1. AuIn₅Rh₄ (space group P4/mmm): r2SCAN V_zz(Au) 6.78 ×10²¹ V/m², Au-site field-gradient asymmetry parameter 0.00, size of the Au NMR quadrupolar coupling C_Q 89.7 MHz, highest ν_NQR(Au) 44.9 MHz
2. Ba₃Ca₂N₆Si₂ (space group C2/c), electrons in the conduction band: HSE06+SOC thermopower at 300 K for a doping level of 1e+21 cm⁻³ -22 uV/K
3. Pt₂Sn (space group I4/mmm): r2SCAN V_zz(Pt) 24.4 ×10²¹ V/m², Pt-site field-gradient asymmetry parameter 0.00
4. Ca₂Ir₂La (space group Immm): r2SCAN V_zz(La) -6.75 ×10²¹ V/m², La-site field-gradient asymmetry parameter 0.64
5. Zr(0001)/LaInO₃(010): r2SCAN+rVV10 with HSE06 band edges (remark: the interface didn't stay intact) electron barrier height 0.53 eV
6. V2CrFe (space group P4/mmm): r2SCAN stiffness constant D in the magnon dispersion E = Dq² 9120 meV Å², A_ex 42 pJ/m
7. Hf₃N₂O₃ (space group Cmcm), chromium dopant on a hafnium site, Wyckoff site 8f, x = 0, y = 0.14, z = 0.56, optimal growth conditions for forming this defect: r2SCAN with HSE06 band edges formation energy with the Fermi level at midgap 2.05 eV
8. BrCoO₄Tc (space group P1̄): r2SCAN+U+rVV10 magnetic moment 0.0 μ_B/atom
9. N₂OSrW (space group P1), fluorine dopant on an oxygen site, 1a position with (x, y, z) = (0.49, 0.0, 0.04): r2SCAN with HSE06 band edges (remark: further charges may be stable) (-/+) defect level below the bottom of the conduction band 0.02 eV
10. YScRuPt (space group P4mm): r2SCAN V_zz(Pt) -18.0 ×10²¹ V/m², Pt-site field-gradient asymmetry parameter 0.00
11. Au₆PdZn₈ (space group R3̄): r2SCAN size of the Au NMR quadrupolar coupling C_Q 142 MHz, highest ν_NQR(Au) 79.3 MHz
12. MnNb (space group Pm3̄m): r2SCAN energy above the convex hull 62 meV per atom
13. BiF₆NaRb (space group P3̄1c): r2SCAN formation energy per atom -2.6 eV/atom
14. La8Au2Si (space group C2/m), 197Au Mössbauer spectrum: r2SCAN nuclear quadrupole splitting of Au 1.71 mm/s, V_zz(Au) 15.0 ×10²¹ V/m², Au-site field-gradient asymmetry parameter 0.66
15. AuPd₂Sr₂ (space group Immm), 197Au nuclear gamma resonance (NGR) spectrum: r2SCAN nuclear quadrupole splitting of Au 3.28 mm/s, V_zz(Au) 27.0 ×10²¹ V/m², Au-site field-gradient asymmetry parameter 0.97
16. Y3Mg3Ir2Pd (space group P-62m): r2SCAN CIELAB a* 4, chroma (C*_ab) 4